Calculated properties

Sr3La3P3TeSe2 (Cm) / LDA (remark: doubtful) / mean electron effective mass 0.37 electron masses
Cd4MgTe5 (I-4m2) / r²SCAN / mean electron effective mass 0.12 electron masses
LaCsTe2 (P63/mmc) / r²SCAN / mean electron effective mass 0.58 electron masses
AlHg2AgS4 (I-42m) / HSE06 / mean electron effective mass 0.16 electron masses
AuCs2Sb (Cmcm) / PBEsol / mean electron effective mass 0.49 electron masses
K2H2Te (C2/c) / PBEsol+SOC (remark: doubtful) / mean electron effective mass 0.48 electron masses
La4Ge2Br3Cl (Cm) / rVV10 (remark: doubtful) / mean electron effective mass 0.32 electron masses
Rb2ThPbS4 (P2/m) / MS0 / mean electron effective mass 0.96 electron masses
SnMgPAs (I212121) / r²SCAN / mean electron effective mass 0.13 electron masses
Y2La2Ba3O9 (R3) / PBEsol / mean electron effective mass 0.52 electron masses
GaIn2NaF6 (Fm-3m) / optB88-vdW / mean electron effective mass 0.50 electron masses
Ba4PIBr4 (Cm) / r²SCAN / mean electron effective mass 0.55 electron masses